First-principles data

An O atom (bonded to 2 In and 1 Ga; to 3 In and 1 Ga without the defect; 2.22 Å from the defect) at an O vacancy (charge +2; the missing O was bonded to 2 In and 1 Ga; nearest metals In at 2.2 Å, Ga at 2.7 Å, Zn at 2.7 Å, In at 2.7 Å and Zn at 3.0 Å) in amorphous In-Ga-Zn oxide (In:Ga:Zn = 2:1:1) was studied in r2SCAN meta-GGA (remark: such values missed their lab check; a learned potential made the glass), where its ¹⁷O NMR quadrupolar coupling parameter C_Q equals -4.11 MHz and its electric field gradient asymmetry parameter equals 0.65.
a polycrystalline face-centred cubic Cu wire with a 2-nm nonconductive liner (trench AR 2, 295 K, non-specular walls, grains one line-width long) was studied in r²SCAN + a Boltzmann-Landauer line model (remark: not checked against measurements; some of the line model's inputs missed their lab checks; the grain boundaries' resistance may not be converged; the grain boundaries' resistance may depend on the cell), where its R_line per unit length at trench CD = 10 nm equals 1080 Ω/μm, its R_line per unit length at trench CD = 15 nm equals 239 Ω/μm, its R_line per unit length at trench CD = 20 nm equals 92.7 Ω/μm and its R_line per unit length at trench CD = 50 nm equals 6.74 Ω/μm.
Within r2SCAN meta-GGA, Mg/Si co-substituted wurtzite AlN with cation-site fractions of 12.5% Mg and 12.5% Si (stress-free, Al36Mg6Si6N48 SQS supercell, one configuration, monodomain) (remark: not checked against measurements) is found to have a piezoelectric tensor component e33 of 1.43 C m⁻², a piezoelectric tensor component e31 of -0.56 C m⁻², a piezoelectric tensor component e15 of -0.30 C m⁻² and a substrate-clamped piezoelectric coefficient (e31,f) of -0.98 C m⁻².
a 4-atom Mo cluster on bare MgO(100) (lowest form found, unreacted with the surface) was studied in DFT (PBEsol) (remark: the same calculation in r2SCAN+rVV10 missed its lab check), where its Eb/n relative to isolated adatoms (positive = attractive) equals 3.34 eV, its energy required to detach a single atom from the cluster onto the bare surface as an isolated adatom equals 4.94 eV, its E/atom above the bulk metal equals 3.19 eV, its Eb/n relative to isolated gas-phase atoms (positive = bound) equals 3.93 eV and its binding energy relative to separate adsorbed clusters of 2 and 2 atoms (positive if bound) equals 3.72 eV.